Computed values

## WMn2Al in Fm-3m
LDA results
net spin moment: 0.22 μB per atom

## orthorhombic TiCo in Pnma, (010) surface, film thickness 8.1 Å
HSE results
E$_{vac}$ − E$_F$: 4.40 eV

## rhombohedral CaMnC$_2$O$_6$ in R$\bar{3}$, La on the Ca site (LaCa), 1 of 4 replaced
PBEsol+DMFT results
largest long-lived d-shell local moment in the paramagnetic state: 4.850 μB
max. d-shell μ$_{inst}$: 4.866 μB

## cubic Rb$_2$IrF$_6$ in Fm$\bar{3}$m, neutral Rb-site vacancy (VRb), 36-atom simulation cell
r²SCAN results
net spin magnetization integrated over the cell: 5 μB
largest local magnetic moment (spin contribution): 0.872 μB